{"formula": "PdAg3Cu2Sn2", "sg": "Pm", "case": "(100)-plane biaxial strain: -1%", "xc": "DFT (PBEsol)", "lattice constant a [Å]": 4.967, "lattice constant b [Å]": 4.500, "lattice constant c [Å]": 5.804, "density [g/cm³]": 10.17, "mean distance to the nearest neighbour [Å]": 2.742, "shortest distance from Pd to its first shell of neighbours [Å]": 2.714}
{"formula": "MgLa6Al", "sg": "P4/mmm", "xc": "r2SCAN+D3(BJ)-ATM", "density of states within about 0.2 eV of the Fermi level [states/eV per atom]": 1.232}